crystal; symmetry; functional; remark; result
LaLu3Co4Si4; I4mm; PET-OMat-S (machine-learned potential); -; "transverse speed of sound in a polycrystal 2.515 km/s; elastic Debye temperature 321.1 K"
VFe4Pd; F-43m; PBEsol; doubtful; "elastic constant C44 131.9 GPa; largest spin moment on one atom 1.754 μB; Poisson's ratio (Hill average) 0.259; longitudinal speed of sound in a polycrystal 6.330 km/s; transverse speed of sound in a polycrystal 3.612 km/s; elastic Debye temperature 525.7 K"